Computed values

Within LAK on r²SCAN geometries, an O atom (bonded to 1 In, 1 Ga and 2 Zn; 2.70 Å from the defect) at an O vacancy holding one H (charge +1; as H on metal; the missing O was bonded to 1 In and 2 Zn; nearest metals Zn at 2.0 Å, In at 2.1 Å, Zn at 2.3 Å, Ga at 2.8 Å and Ga at 3.0 Å) in amorphous InGaZnO4 (remark: such values missed their lab check; a learned potential made the glass) is found to have a quadrupole coupling C_Q of ¹⁷O of -2.75 MHz. Within r²SCAN+rVV10//rev-vdW-DF2, an adlayer of HCOO on Rh(211) (1.07 nm² cell) (remark: the slab's lower magnetic state isn't used) is found to have a mean formation energy per adsorbate (0.9 per nm², against H2O(g), CH4(g) and H2(g)) of 0.77 eV, a mean formation energy per adsorbate (2.8 per nm², against H2O(g), CH4(g) and H2(g)) of 0.80 eV, a mean formation energy per adsorbate (3.7 per nm², against H2O(g), CH4(g) and H2(g)) of 0.89 eV, a mean formation energy per adsorbate (4.7 per nm², against H2O(g), CH4(g) and H2(g)) of 0.94 eV, a mean formation energy per adsorbate (5.6 per nm², against H2O(g), CH4(g) and H2(g)) of 0.97 eV and a mean formation energy per adsorbate (6.6 per nm², against H2O(g), CH4(g) and H2(g)) of 1.12 eV. Within PBEsol ΔSCF on r²SCAN+rVV10 geometries, an In atom (in C2H6In; bonded to 2 C, and to 3 Ir of the surface) of the adsorbed product of the step InMe3 → InMe2* + Me* on bare Ir(111) (coverage 0.98 per nm²) (remark: its lab check passed, but had no case like this; its calibration, in a metal, may not carry over; the product may have lower forms) is found to have a core-level In 3d5/2 binding energy (from the Fermi level, calibrated to one measured line) of 443.44 eV. One H2 molecule in Si₃N₄ glass was studied in transition-state theory on r²SCAN on r²SCAN+rVV10 geometries (remark: not checked against measurements; a learned potential made the glass; for the intact gas, which may also react with the glass; uncertain by an order of magnitude or more; a real film may be far more permeable; in some cells the gas reacts beyond the saddle), where its log10 of the permeability in mol/(m s Pa) (dilute gas, 25 °C, median over 5 cells) equals -64.9, its log10 of the permeability in mol/(m s Pa) (dilute gas, 200 °C, median over 5 cells) equals -45.9, its log10 of the permeability in mol/(m s Pa) (dilute gas, 400 °C, median over 5 cells) equals -36.3 and its log10 of the permeability in mol/(m s Pa) (dilute gas, 900 °C, median over 5 cells) equals -26.6. Within LAK + Boltzmann transport with a constant mean free path, Mg3In (space group P63/mmc) (r2SCAN structure) (remark: the same calculation in r2SCAN missed its lab check; the mean Hall coefficient's sign depends on the scattering that is assumed) is found to have an ordinary weak-field Hall coefficient at 295 K (negative if electron-like) (field along a) of -0.619 ×10⁻¹⁰ m³/C, an ordinary weak-field Hall coefficient at 295 K (negative if electron-like) (field along c) of -2.10 ×10⁻¹⁰ m³/C and an ordinary weak-field Hall coefficient at 295 K (negative if electron-like) (averaged over directions) of -1.11 ×10⁻¹⁰ m³/C. Within r²SCAN+rVV10, near-interfacial oxygen vacancy in the GeO₂/Ge(001) system (0.6 Å into the amorphous GeO2 from interface 1, total charge 0, reaction: Ge-Ge + H2O → Ge-OH + H-Ge) (remark: one path at one site in one model; an end point may not be fully relaxed; may include a change elsewhere in the stack; the path dips below its start; not checked against measurements) is found to have an energy of the initial state relative to the neutral site alone and H2O in the gas of -0.30 eV. A Cl atom (in Cl2MoO; bonded to Mo; Cl-Mo 2.32 Å) of reacted MoOCl4 (split into Cl2MoO (on Si) and 2 × Cl (on Si)) on bare Si(100), with buckled dimers (p(2×2)) (coverage 0.85 per nm²) was studied in r²SCAN ΔSCF on r²SCAN+rVV10 geometries (remark: not checked against measurements; other products may be lower), where its initial-state part of the Cl 2p3/2 shift (relative to Cl bonded to Mo in gaseous MoOCl4) equals 0.39 eV. Within PBEsol, the band of the O-H stretch of hydrogen-bonded OH bonded to Si (12 modes per cell) on OH-functionalized 4H-SiC(0001) with one group per top-layer Si atom (1.0 nm² cell) (remark: an idealized termination) is found to have a mean length of the stretching bonds of 0.986 Å. Within ωB97X-D3(BJ), gaseous ZnCl2(AsH3)⁺ (doublet, in loosely held pieces, cation of: (arsine)dichlorozinc) (remark: DFT may falsely share the charge between the ion's pieces) is found to have a zero-point energy of 0.718 eV, a lowest harmonic wavenumber of 27 cm-1 and a highest harmonic wavenumber of 2404 cm-1. Within PBEsol on rescaled r²SCAN geometries, Cl trapped at a vacancy of Ir in IrAl (space group Pm-3m) (Cl next to 8 Al and 1 Ir, including the vacancy's formation, Cl taken from HCl with release of H2, removed Ir referred to the pure element) (remark: not checked against measurements; the real crystal is probably full of vacancies, unlike this ideal one) is found to have a solution energy (without zero-point energy) of 4.82 eV and a solution energy (with zero-point energy from r2SCAN) of 4.80 eV. Within r2SCAN, defect-free O site near the all-amorphous interface of Al₂O₃ on InGaZn₄O₇ (3.7 Å into the amorphous InGaZn4O7 from interface 1, total charge +1, reaction: O-H → H on another O, sought towards the channel's middle) (remark: one path at one site in one model; the reactants have a lower arrangement; only H's modes are counted; not checked against measurements) is found to have a zero-point correction to the forward barrier (with hydrogen) of -0.141 eV, a zero-point correction to the forward barrier (with deuterium) of -0.100 eV, a zero-point correction to the reverse barrier (with hydrogen) of -0.136 eV, a zero-point correction to the reverse barrier (with deuterium) of -0.096 eV, a zero-point correction to the reaction energy (with hydrogen) of -0.005 eV and a zero-point correction to the reaction energy (with deuterium) of -0.003 eV. Within ωB97M-V//r²SCAN+rVV10, SiH2(NEt2)2 adsorbed on a free monolayer of MoS2 (coverage 0.72 per nm², intact) (remark: not checked against measurements) is found to have an adsorption energy (negative if bound) of -0.83 eV. I adlayer on the mixed Co/Si-terminated CoSi₂(110) surface (1.21 nm² cell) was studied in optB88-vdW//rev-vdW-DF2 (remark: not checked against measurements), where its mean formation energy per adsorbate (0.8 per nm², against I2(g)) equals -1.48 eV, its mean formation energy per adsorbate (1.6 per nm², against I2(g)) equals -1.46 eV, its mean formation energy per adsorbate (2.5 per nm², against I2(g)) equals -1.47 eV, its mean formation energy per adsorbate (3.3 per nm², against I2(g)) equals -1.47 eV, its mean formation energy per adsorbate (4.1 per nm², against I2(g)) equals -1.48 eV and its mean formation energy per adsorbate (4.9 per nm², against I2(g)) equals -1.47 eV. Within r²SCAN-D4//ωB97X-D3(BJ), gaseous IrCl2Br (name: bromodichloroiridium) (remark: not checked against measurements; a ground state's spin is unsure) is found to have an adiabatic ionization energy of 9.13 eV, an adiabatic electron affinity of 3.09 eV and an anion vertical detachment energy of 3.24 eV. An O atom (in Cl3MoO; bonded to Mo) of reacted MoOCl4 (split into Cl3MoO (on O) and Cl (on Si)) on amorphous SiO2 with 4.1 F per nm² (coverage 0.69 per nm²) was studied in r²SCAN+rVV10 (remark: one small patch, and a learned potential made the glass; the surface is metastable, as it has a lower form; other products may be lower), where its bond length O-Mo equals 1.65 Å and its height above the adsorbate-free surface's top heavy atom equals 2.4 Å. Within RPBE, substitutional tantalum (TaMo) in bcc Mo (remark: the same calculation in PBEsol missed its lab check) is found to have a relaxation volume of 2.2 Å³, a slope of the formation energy with tensile biaxial strain in the (110) plane of -38 meV/% and a slope of the formation energy with tensile strain under uniaxial stress along [100] of -17 meV/%.